First-principles data

Q: What does hybrid DFT (HSE06) give for oxygen vacancy near the a-Al2O3/a-SiO2 interface (at a depth of 5.9 Å in amorphous SiO2 from interface 1, 2-fold coordinated by Si) (remark: one site in one model)?
A: The net spin moment, q = -2 is 0.00 μ_B and the shortest distance between Si atoms on opposite sides of the vacancy, charge state -2 is 6.46 Å.

Task: estimate the hybrid DFT (HSE06) result for a missing C atom near the interface of SiO2 on the polar faces of 4H-SiC (1.3 Å beneath the SiO2-covered (0001) Si face of 4H-SiC, interface 1, site coordinated to 4 Si) (remark: one site in one model).
Answer: net spin moment, q = 0 0.00 μ_B and shortest distance between Si atoms on opposite sides of the vacancy, charge state 0 2.69 Å

Task: estimate the hybrid DFT (HSE06) result for near-interfacial H_i defect in an a-HfO2/a-InGaZnO4 stack (0.5 Å from interface 1 in a-HfO2, bonded to 1 O for q = +1 and to 1 In + 1 Zn for q = -1) (remark: one site in one model).
Answer: net spin moment, q = +1 0.00 μ_B, shortest bond distance from the H atom, to a neighbouring O, charge state +1 0.969 Å and IAO-based partial atomic charge on H at total charge +1 0.40 e

Q: What does hybrid DFT (HSE06) give for an O vacancy near the interface of SiO2 on GaN(1-100) (3.5 Å into the amorphous SiO2 from interface 2, at a site bonded to 2 Si) (remark: one site in one model)?
A: The net spin moment, q = +1 is 1 μ_B, the shortest distance between Si atoms on opposite sides of the vacancy, charge state +1 is 4.02 Å and the largest atomic Hirshfeld spin population, on Si, charge state +1 is 0.69 μ_B.

Q: What does hybrid DFT (HSE06) give for oxygen vacancy with 2 incorporated hydrogen atoms near the interface of amorphous Al2O3 on amorphous In3GaZn2O8 (z = 6.7 Å into amorphous In3GaZn2O8, with z = 0 at interface 2) (remark: one site in one model; the passivant doesn't stay bonded at the defect; the defect moves or rebonds away from this site)?
A: The net spin moment, q = +4 is 0.00 μ_B.

Q: What does RPBE-D3(0) on r²SCAN+rVV10 geometries give for a single Se atom on a freestanding h-BN monolayer with one N vacancy (the relaxed defect's two sides differ, and one is called the upper, where it lands from above)?
A: The net magnetic moment is 1 μ_B.

Task: estimate the HSE06+D3(BJ) result for an O vacancy near the interface of amorphous HfO2 on monolayer WS2 (4.2 Å into the amorphous HfO2 from interface 1, at a site bonded to 3 Hf) (remark: one site in one model).
Answer: net spin moment, q = +1 1 μ_B, shortest distance between Hf atoms on opposite sides of the vacancy, charge state +1 3.43 Å and largest atomic Hirshfeld spin population, on Hf, charge state +1 0.30 μ_B

Task: estimate the hybrid DFT (HSE06) result for an O vacancy near the interface of HfO2 on SiO2 on Si(110) (1.6 Å into the amorphous SiO2 from interface 2, the first interface of SiO2 with HfO2, at a site bonded to 2 Si) (remark: one site in one model).
Answer: net spin moment, q = +2 0.00 μ_B and shortest distance between Si atoms on opposite sides of the vacancy, charge state +2 4.97 Å

Task: estimate the hybrid DFT (HSE06) result for a Ga vacancy with added 3 H near the interface of amorphous Al2O3 on amorphous InGa3Zn2O8 (2.2 Å into the amorphous InGa3Zn2O8 from interface 1) (remark: one site in one model).
Answer: net spin moment, q = 0 0.00 μ_B

Task: estimate the DFT (r2SCAN) result for an extra Au atom in hydrogenated amorphous silicon, with 10% H (charge -1, mean over cells' lowest sites) (remark: a learned potential made the glass).
Answer: total spin magnetic moment 0 μ_B

Task: estimate the hybrid DFT (HSE06) result for a Si dangling bond (backed by three Si) with added F near the interface of nitrided SiO2 on Si(001) (z = 1.4 Å into Si, with z = 0 at interface 1) (remark: one site in one model).
Answer: net spin moment, q = 0 0.00 μ_B, shortest bond distance from the F atom, to a neighbouring Si, charge state 0 1.605 Å and IAO-based partial atomic charge on F at total charge 0 -0.53 e

Q: What does RPBE-D3(0) on r²SCAN+rVV10 geometries give for atomic hydrogen (one atom) on free-standing single-layer graphene with one V_C defect (at the maximum of the minimum-energy path through the sheet) (remark: the spin state depends on the k-mesh)?
A: The net magnetic moment is 0.00 μ_B.

Q: What does hybrid DFT (HSE06) give for an O vacancy with 2 N in place of 2 O beside it near the interface of amorphous SiO2 on amorphous InGaZnO4 (0.8 Å into the amorphous InGaZnO4 from interface 1) (remark: one site in one model)?
A: The net spin moment, q = +3 is 1 μ_B and the largest atomic Hirshfeld spin population, on N, charge state +3 is 0.43 μ_B.

Q: What does hybrid DFT (HSE06) give for substitutional F on one S site with an adjacent S vacancy on the opposite side of free-standing monolayer 2H-MoS2 (remark: such sites, shapes and spins missed their lab check)?
A: The spin magnetic moment per supercell, charge state +1 is 0.0 μ_B, the F–Mo bond length to the nearest neighbor (q = +1) is 2.15 Å, the Bader charge of the F atom in charge state +1 is -0.71 e, the spin magnetic moment per supercell, charge state 0 is 1 μ_B, the F–Mo bond length to the nearest neighbor (q = 0) is 2.16 Å and the Bader charge of the F atom in charge state 0 is -0.72 e.

Task: estimate the hybrid DFT (HSE06) result for oxygen vacancy near the a-HfO2/a-In2O3 interface (at a depth of 2.4 Å in amorphous In2O3 from interface 1, 4-fold coordinated by In) (remark: one site in one model).
Answer: net spin moment, q = +2 0.00 μ_B and shortest distance between In atoms on opposite sides of the vacancy, charge state +2 3.38 Å

Q: What does hybrid DFT (HSE06) give for oxygen vacancy with 2 incorporated fluorine atoms near the interface of amorphous Al2O3 on amorphous InGaZnO4 (z = 6.4 Å into amorphous InGaZnO4, with z = 0 at interface 1) (remark: one site in one model)?
A: The net spin moment, q = 0 is 0.00 μ_B.